Computed values

According to r2SCAN, V6Mo5Ge (Immm) (remark: metallic, and in good metals electrons carry most of the heat) has a K/G of 2.74, a P-wave velocity VP of 6.35 km/s, a transverse elastic wave velocity vt of 3.14 km/s, a mean sound speed of 3.53 km/s, a ΘD of 434 K and a lower limit of lattice thermal conductivity of 1.2 W/mK.
According to r2SCAN, TaNb4B6 (Cmmm) (remark: metallic, and in good metals electrons carry most of the heat) has a K/G of 1.32, a P-wave velocity VP of 8.13 km/s, a transverse elastic wave velocity vt of 4.99 km/s, a mean sound speed of 5.51 km/s, a ΘD of 742 K and a lower limit of lattice thermal conductivity of 2.1 W/mK.
According to r2SCAN, VAs₂ (C2/m, #12) has a K/G of 1.27, a P-wave velocity VP of 6.18 km/s, a transverse elastic wave velocity vt of 3.83 km/s, a mean sound speed of 4.22 km/s, a ΘD of 499 K and a lower limit of lattice thermal conductivity of 1.2 W/mK.
According to r2SCAN, Al₁₀Ge₂O₁₉ (Cmc2₁, #36) has a K/G of 2.03, a P-wave velocity VP of 8.70 km/s, a transverse elastic wave velocity vt of 4.75 km/s, a mean sound speed of 5.29 km/s, a ΘD of 704 K and a lower limit of lattice thermal conductivity of 2.0 W/mK.
At the r2SCAN level, CrMnSb₂ (P3̄m1, #164) (remark: metallic, and in good metals electrons carry most of the heat) shows a K/G of 1.79, a P-wave velocity VP of 4.14 km/s, a transverse elastic wave velocity vt of 2.34 km/s, a mean sound speed of 2.61 km/s, a ΘD of 278 K and a lower limit of lattice thermal conductivity of 0.63 W/mK.
According to r2SCAN, La₄RuSi (C2/c, #15) (remark: metallic, and in good metals electrons carry most of the heat) has a K/G of 1.86, a P-wave velocity VP of 3.09 km/s, a transverse elastic wave velocity vt of 1.73 km/s, a mean sound speed of 1.93 km/s, a ΘD of 186 K and a lower limit of lattice thermal conductivity of 0.38 W/mK.
At the r2SCAN level, Ta₆CoGa₂ (P6̄2m, #189) (remark: metallic, and in good metals electrons carry most of the heat) shows a K/G of 2.08, a P-wave velocity VP of 4.89 km/s, a transverse elastic wave velocity vt of 2.65 km/s, a mean sound speed of 2.96 km/s, a ΘD of 346 K and a lower limit of lattice thermal conductivity of 0.88 W/mK.
According to r2SCAN, MgAuZn (P6₃/mmc, #194) (remark: metallic, and in good metals electrons carry most of the heat) has a K/G of 2.55, a P-wave velocity VP of 3.83 km/s, a transverse elastic wave velocity vt of 1.94 km/s, a mean sound speed of 2.18 km/s, a ΘD of 252 K and a lower limit of lattice thermal conductivity of 0.65 W/mK.
At the r2SCAN level, Pt₈Zn (I4/mmm, #139) (remark: metallic, and in good metals electrons carry most of the heat) shows a K/G of 3.27, a P-wave velocity VP of 4.26 km/s, a transverse elastic wave velocity vt of 1.99 km/s, a mean sound speed of 2.24 km/s, a ΘD of 270 K and a lower limit of lattice thermal conductivity of 0.75 W/mK.
According to r2SCAN, Na₃MoO₃F₃ (R3, #146) has a K/G of 1.94, a P-wave velocity VP of 5.03 km/s, a transverse elastic wave velocity vt of 2.78 km/s, a mean sound speed of 3.10 km/s, a ΘD of 391 K and a lower limit of lattice thermal conductivity of 1.1 W/mK.
According to r2SCAN, Co₅RuAl₆ (Cmmm, #65) (remark: metallic, and in good metals electrons carry most of the heat) has a K/G of 1.41, a P-wave velocity VP of 7.31 km/s, a transverse elastic wave velocity vt of 4.41 km/s, a mean sound speed of 4.88 km/s, a ΘD of 640 K and a lower limit of lattice thermal conductivity of 1.7 W/mK.
According to r2SCAN, ScPd₅Sn (P4/mmm, #123) (remark: metallic, and in good metals electrons carry most of the heat) has a K/G of 2.62, a P-wave velocity VP of 4.78 km/s, a transverse elastic wave velocity vt of 2.40 km/s, a mean sound speed of 2.69 km/s, a ΘD of 311 K and a lower limit of lattice thermal conductivity of 0.80 W/mK.
According to r2SCAN, V₃Fe₃Al₂ (R3m, #160) (remark: metallic, and in good metals electrons carry most of the heat) has a K/G of 1.45, a P-wave velocity VP of 7.36 km/s, a transverse elastic wave velocity vt of 4.41 km/s, a mean sound speed of 4.88 km/s, a ΘD of 633 K and a lower limit of lattice thermal conductivity of 1.7 W/mK.
At the r2SCAN level, Zn₄In₂O₇ (P6₃/mmc, #194) shows a K/G of 3.15, a P-wave velocity VP of 5.93 km/s, a transverse elastic wave velocity vt of 2.80 km/s, a mean sound speed of 3.15 km/s, a ΘD of 403 K and a lower limit of lattice thermal conductivity of 1.2 W/mK.
According to r2SCAN, HfFe6Ga6 (Immm) (remark: metallic, and in good metals electrons carry most of the heat) has a K/G of 1.79, a P-wave velocity VP of 5.31 km/s, a transverse elastic wave velocity vt of 3.01 km/s, a mean sound speed of 3.34 km/s, a ΘD of 415 K and a lower limit of lattice thermal conductivity of 1.1 W/mK.
According to r2SCAN, ErPd₂Si (Pnma, #62) (remark: metallic, and in good metals electrons carry most of the heat) has a K/G of 2.58, a P-wave velocity VP of 4.66 km/s, a transverse elastic wave velocity vt of 2.36 km/s, a mean sound speed of 2.64 km/s, a ΘD of 305 K and a lower limit of lattice thermal conductivity of 0.78 W/mK.
According to r2SCAN, Chevrel-phase YMo₆S₈ (R3̄, #148) (remark: metallic, and in good metals electrons carry most of the heat) has a K/G of 2.05, a P-wave velocity VP of 5.30 km/s, a transverse elastic wave velocity vt of 2.88 km/s, a mean sound speed of 3.21 km/s, a ΘD of 364 K and a lower limit of lattice thermal conductivity of 0.89 W/mK.
At the r2SCAN+rVV10 level, C₈H₉IO₂ (Cmc2₁, #36) shows a K/G of 2.61, a P-wave velocity VP of 2.87 km/s, a transverse elastic wave velocity vt of 1.45 km/s, a mean sound speed of 1.62 km/s, a ΘD of 219 K and a lower limit of lattice thermal conductivity of 0.66 W/mK.
At the r2SCAN level, ErFe₆Ge₆ (P6/mmm, #191) (remark: metallic, and in good metals electrons carry most of the heat) shows a K/G of 1.55, a P-wave velocity VP of 5.35 km/s, a transverse elastic wave velocity vt of 3.15 km/s, a mean sound speed of 3.49 km/s, a ΘD of 429 K and a lower limit of lattice thermal conductivity of 1.1 W/mK.
According to r2SCAN, SrZnO₂ (Pna2₁, #33) has a K/G of 4.96, a P-wave velocity VP of 4.85 km/s, a transverse elastic wave velocity vt of 1.93 km/s, a mean sound speed of 2.19 km/s, a ΘD of 261 K and a lower limit of lattice thermal conductivity of 0.77 W/mK.
At the r2SCAN level, SrRhAl₂ (Cmcm, #63) (remark: metallic, and in good metals electrons carry most of the heat) shows a K/G of 1.63, a P-wave velocity VP of 4.86 km/s, a transverse elastic wave velocity vt of 2.82 km/s, a mean sound speed of 3.13 km/s, a ΘD of 332 K and a lower limit of lattice thermal conductivity of 0.74 W/mK.
According to r2SCAN, PbC4NH5S2 (P-1) has a K/G of 1.55, a P-wave velocity VP of 2.90 km/s, a transverse elastic wave velocity vt of 1.71 km/s, a mean sound speed of 1.89 km/s, a ΘD of 238 K and a lower limit of lattice thermal conductivity of 0.63 W/mK.
At the r2SCAN+rVV10 level, Cr₃MoSe₈ (Pm, #6) (remark: metallic, and in good metals electrons carry most of the heat) shows a K/G of 1.62, a P-wave velocity VP of 3.50 km/s, a transverse elastic wave velocity vt of 2.04 km/s, a mean sound speed of 2.26 km/s, a ΘD of 247 K and a lower limit of lattice thermal conductivity of 0.57 W/mK.
At the r2SCAN level, Sr₂IrAgC (P4/mmm, #123) (remark: metallic, and in good metals electrons carry most of the heat) shows a K/G of 1.95, a P-wave velocity VP of 4.12 km/s, a transverse elastic wave velocity vt of 2.28 km/s, a mean sound speed of 2.54 km/s, a ΘD of 264 K and a lower limit of lattice thermal conductivity of 0.59 W/mK.